Calculated properties

With rigid-ion Morse (force field), we obtain for ordered Zr0.75Ti0.25O2 [Amm2, #38] ([100] axis strained by -1.5%, remaining dimensions unchanged) (remark: doubtful) an E(ε) − E(0) of 3.572 meV/atom and a uniaxial normal stress (compression negative) of -7.210 GPa. Calculations on cubic SrTiO3 (+1.5% (001) biaxial strain) with DFT-PBEsol yield an E(ε) − E(0) of 5.852 meV/atom and a mean biaxial stress (tension positive) of 5.438 GPa.